First-principles data

| crystal | case | functional | remark | passivation reaction energy (negative if exothermic) exchanging atoms with Si and tetragonal In (Fermi level at mid-gap of InAs) [eV] |
|---|---|---|---|---|
| an In dangling bond (backed by two As and one O) with Si in place of the In near the interface of HfO2 on In-terminated InAs(001) | 0.2 Å into the InAs from interface 1, the upper cation-terminated (001) face of InAs against HfO2 | hybrid DFT (HSE06) | one site in one model; a hybrid's energy for a metal is a doubtful reference; not checked against measurements | 0.02 |